Calculated properties

| compound | space group | case | method | remark | ΔE$_{sub}$ [eV] |
|---|---|---|---|---|---|
| ZnHgSe$_{2}$ | I$\bar{4}$2d | silver replacing zinc, 1 out of 8 | PET-MAD-S 1.6 (machine-learned potential) | - | 1.89 |
| Sn$_{2}$Ge$_{3}$Si$_{3}$ | Amm2 | aluminum replacing tin, 1 out of 8 | r²SCAN | - | 0.10 |
| pyrite IrO$_{2}$ | - | zinc replacing iridium, 1 out of 16 | OFR2 | doubtful: it includes the strain energy of another functional's geometry | -0.83 |
| SnPd$_{2}$Ba$_{5}$ | Fmmm | strontium replacing barium (site 3 of 3), 1 out of 20 | optB88-vdW | doubtful: it includes the strain energy of another functional's geometry | -0.09 |
| Zr2Si | I4/mcm | In substituting for Si, 1 in 8 | PET-OMat-S (machine-learned potential) | - | 2.19 |
| A15 SnMo$_{3}$ | Pm$\bar{3}$n | tantalum replacing tin, 1 out of 8 | PET-OMat-S (machine-learned potential) | - | -0.48 |
| AgAlSnSe4 | Imma | P substituting for Se (next to 1 Ag, 2 Al and 1 Sn), 1 in 16 | GGA-PBEsol | - | 1.53 |
| zinc-blende BeS | F-43m | Sb substituting for S, 1 in 27 | GGA-PBEsol | - | 4.77 |
| AlIn$_{5}$As$_{4}$Sb$_{2}$ | P3m1 | lead replacing indium (site 2 of 5), 1 out of 15 | GAM | doubtful | 0.85 |
| MgB$_{7}$ | Imma | mercury replacing boron (site 1 of 5), 1 out of 28 | PET-OMat-S (machine-learned potential) | - | 7.05 |
| Sc$_{4}$GeCBi | P2$_{1}$/m | gold replacing bismuth, 1 out of 4 | MS-B86bl | doubtful: it includes the strain energy of another functional's geometry | -0.37 |
| AlAuTi | F$\bar{4}$3m | mercury replacing aluminum, 1 out of 8 | LDA | doubtful: it includes the strain energy of another functional's geometry | 1.46 |
| NaTlO2 | I41/amd | Hg substituting for Na, 1 in 8 | r2SCAN+D3(BJ)+SOC | doubtful: it includes the strain energy of another functional's geometry | 3.20 |
| W$_{2}$Hf | P6$_{3}$/mmc | rhenium replacing tungsten (6-fold site), 1 out of 24 | PET-OMat-S (machine-learned potential) | - | -0.61 |
| Y3Sc3In2N8 | P2/m | S substituting for N (next to 1 In, 2 Sc and 3 Y), 1 in 16 | GGA-PBEsol | - | 0.56 |
| TiS | P$\bar{6}$m2 | iodine replacing sulfur, 1 out of 27 | LDA | doubtful: it includes the strain energy of another functional's geometry | 3.58 |